Calculated properties

| crystal | system | method | result |
|---|---|---|---|
| product complex (PC) for the ligand exchange NbF5(g) + TiCl4(g) → NbClF4(g) + TiCl3F(g) | singlet spin state | ωB97X-D3(BJ) | Ti-F distance (bond that the reaction forms) 1.93 Å; Ti-F Mayer bond order (bond that the reaction forms) 0.48 |
| product complex (PC) for the ligand exchange TiF4(g) + Si2H6(g) → TiHF3(g) + SiH3SiH2F(g) | singlet spin state | ωB97X-D3(BJ) | Ti-F distance (bond that the reaction breaks) 2.30 Å; Ti-F Mayer bond order (bond that the reaction breaks) 0.18; Si-H distance (bond that the reaction breaks) 3.97 Å; Si-H Mayer bond order (bond that the reaction breaks) 0.00; Ti-H distance (bond that the reaction forms) 1.67 Å; Ti-H Mayer bond order (bond that the reaction forms) 0.97 |
| vapor-phase conversion of TiF4 and SiCl3 into TiF3 and SiCl3F by an abstraction mechanism | - | ωB97X-D3(BJ) | Ti-F distance (reacting bond in the first reactant) 1.74 Å; Ti-F Mayer bond order (reacting bond in the first reactant) 0.98; Hirshfeld charge on the Ti in the first reactant 0.84 e |
| complex of TiF4 with atomic hydrogen that precedes the gas-phase abstraction yielding TiF3 and HF | doublet state | ωB97X-D3(BJ) | Ti-F distance (bond that the reaction breaks) 1.74 Å; Ti-F Mayer bond order (bond that the reaction breaks) 0.98; H-F distance (bond that the reaction forms) 3.32 Å; H-F Mayer bond order (bond that the reaction forms) 0.00 |
| pre-reaction complex for the gas-phase abstraction reaction TiF4 + SiCl3 → TiF3 + SiCl3F | doublet state | ωB97X-D3(BJ) | Ti-F distance (bond that the reaction breaks) 1.76 Å; Ti-F Mayer bond order (bond that the reaction breaks) 0.92; Si-F distance (bond that the reaction forms) 3.07 Å; Si-F Mayer bond order (bond that the reaction forms) 0.02 |
| gaseous TiF(OH)3 | name: fluorotrihydroxotitanium | ωB97X-D3(BJ) | Ti-F distance 1.775 Å; Ti-O distance (center to ligand) 1.792 Å; smallest F-Ti-O angle 109 degrees; largest F-Ti-O angle 110 degrees; O-Ti-O angle 109 degrees |
| TiF4 + HI → TiF3I + HF protolysis transition state in the gas phase | singlet reaction channel | ωB97X-D3(BJ) | Ti-F distance (breaking bond) 1.95 Å; Ti-F Mayer bond order (breaking bond) 0.53; H-I distance (breaking bond) 1.82 Å; H-I Mayer bond order (breaking bond) 0.57; Ti-I distance (forming bond) 2.90 Å; Ti-I Mayer bond order (forming bond) 0.58 |
| gaseous TiF(NH3)⁻ | triplet, anion of: amminefluorotitanium | ωB97X-D3(BJ) | Ti-F distance 1.885 Å; Ti-N distance 2.246 Å; F-Ti-N angle 180 degrees |
| gaseous TiF3 | name: titanium trifluoride | ωB97X-D3(BJ) | Ti-F distance (center to ligand) 1.778 Å; F-Ti-F angle 120 degrees |
| gaseous TiF(NMe2)⁺ | doublet, cation of: (dimethylamido)fluorotitanium | ωB97X-D3(BJ) | Ti-F distance 1.754 Å; Ti-N distance 1.808 Å; F-Ti-N angle 130 degrees |
| first-order saddle point on the gas-phase ligand-exchange pathway from WF6 + TiCl4 to WClF5 + TiCl3F | step 2 of 2 on the singlet surface | ωB97X-D3(BJ) | Ti-F distance (bond that the reaction forms) 2.02 Å; Ti-F Mayer bond order (bond that the reaction forms) 0.38 |
| gaseous TiF2(NH2)⁺ | singlet, cation of: amidodifluorotitanium | ωB97X-D3(BJ) | Ti-F distance (center to ligand) 1.713 Å; Ti-N distance 1.798 Å; F-Ti-F angle 125 degrees; F-Ti-N angle 114 degrees |
| gaseous TiF4(NH2Me) | - | PBE0-D3(BJ) | Ti-F distance (centre to ligand) 1.768 Å; Ti-N distance (centre to ligand) 2.284 Å; intrinsic atomic orbital charge on the central Ti 1.76 e; Bader charge on the central Ti 2.48 e |
| the product complex of the gas-phase silylation TiF4 + SiHCl3 → Ti(SiCl3)F3 + HF | singlet | ωB97X-D3(BJ) | Ti-F distance (bond that the reaction breaks) 2.26 Å; Ti-F Mayer bond order (bond that the reaction breaks) 0.25; H-Si distance (bond that the reaction breaks) 2.70 Å; H-Si Mayer bond order (bond that the reaction breaks) 0.00; Ti-Si distance (bond that the reaction forms) 2.57 Å; Ti-Si Mayer bond order (bond that the reaction forms) 0.90 |
| the transition state of the gas-phase ligand exchange TiF4 + SiH2Cl2 → TiClF3 + SiH2ClF | singlet path | ωB97X-D3(BJ) | Ti-F distance (breaking bond) 2.05 Å; Ti-F Mayer bond order (breaking bond) 0.34; Si-Cl distance (breaking bond) 2.39 Å; Si-Cl Mayer bond order (breaking bond) 0.56; Ti-Cl distance (forming bond) 2.35 Å; Ti-Cl Mayer bond order (forming bond) 0.70 |
| intermediate in the gas-phase ligand-exchange reaction TaF5 + TiCl4 → TaClF4 + TiCl3F | on the singlet surface, new bonds made with the old ones still present | ωB97X-D3(BJ) | Ti-F distance (bond that the reaction forms) 2.13 Å; Ti-F Mayer bond order (bond that the reaction forms) 0.32 |